{"compound": "orthorhombic niobium tantalum vanadium germanide Nb2TaVGe2", "space_group": "Immm", "method": "DFT (PBEsol)", "enthalpy of formation [eV per atom]": -0.5}
{"compound": "monoclinic yttrium scandium antimonide Y5ScSb6", "space_group": "C2/m", "method": "PET-OMat-S (machine-learned potential)", "enthalpy of formation [eV per atom]": -1.1}
{"compound": "Hg3Zn3S2Se4", "space_group": "Cm", "method": "r2SCAN meta-GGA", "enthalpy of formation [eV per atom]": -0.5}
{"compound": "tetragonal strontium cadmium palladium antimonide Sr2CdPd4Sb3", "space_group": "P-4m2", "method": "PET-OMat-S (machine-learned potential)", "enthalpy of formation [eV per atom]": -0.7}
{"compound": "hexagonal Sr3Ca3As4N2", "space_group": "P-62m", "method": "DFT (PBEsol)", "enthalpy of formation [eV per atom]": -0.8}
{"compound": "tetragonal potassium lead tantalum oxide K2PbTa2O7", "space_group": "I4/mmm", "method": "HSE06 hybrid DFT", "enthalpy of formation [eV per atom]": -2.4}
{"compound": "Pd2Ni", "space_group": "P-3m1", "method": "HSE06 hybrid DFT", "remark": "doubtful: it includes the strain energy of another functional's geometry", "enthalpy of formation [eV per atom]": -0.3}
{"compound": "monoclinic zirconium titanium telluride Zr2TiTe6", "space_group": "C2/m", "method": "TM", "remark": "doubtful: it includes the strain energy of another functional's geometry", "enthalpy of formation [eV per atom]": -0.9}
{"compound": "triclinic HZn2PS5", "space_group": "P-1", "method": "PBEsol+D3", "remark": "doubtful: it includes the strain energy of another functional's geometry", "enthalpy of formation [eV per atom]": -0.5}
{"compound": "MgCd3Se2Te2", "space_group": "P3m1", "method": "WC", "enthalpy of formation [eV per atom]": -0.6}
{"compound": "rhombohedral VCo3Ge3Si", "space_group": "R3", "method": "r2SCAN meta-GGA", "remark": "doubtful: it includes the strain energy of another functional's geometry", "enthalpy of formation [eV per atom]": -0.1}
{"compound": "rhombohedral zirconium vanadium carbide ZrV2C2", "space_group": "R-3m", "method": "PET-OMAD-S (machine-learned potential)", "enthalpy of formation [eV per atom]": -0.6}
{"compound": "CsGaCl3", "space_group": "Fm-3m", "method": "SevenNet-0 (machine-learned potential)", "enthalpy of formation [eV per atom]": -1.5}
{"compound": "monoclinic lead yttrium niobium oxide Pb2YNbO6", "space_group": "C2/m", "method": "r2SCAN meta-GGA", "enthalpy of formation [eV per atom]": -2.6}
{"compound": "tetragonal beryllium mercury sulfide BeHg3S4", "space_group": "I-42m", "method": "PET-OMat-S (machine-learned potential)", "enthalpy of formation [eV per atom]": -0.3}
{"compound": "tetragonal intermetallic Ba5SrLa2Zn8", "space_group": "I4/mmm", "method": "r2SCAN+SOC", "remark": "doubtful: it includes the strain energy of another functional's geometry", "enthalpy of formation [eV per atom]": -0.2}